Calculated properties

Formula; Space group; System; Theory; Remark; Top optical phonon [cm-1]
PbLa3As3S; P-6m2, hexagonal; -; MACE-MPA-0 (machine-learned potential); without LO-TO splitting; 263
ordered MoSe0.5Te1.5; P3m1, trigonal; +1% uniaxial strain along [11-20]; PBE+D3(BJ); without LO-TO splitting; 313
TiSnSe4; -; ultrathin sheet; LDA; without LO-TO splitting; 273
hcp Cu; P63/mmc; +2.4% biaxial strain in the (11-20) plane, other dimensions held; ADP (force field); without LO-TO splitting; 228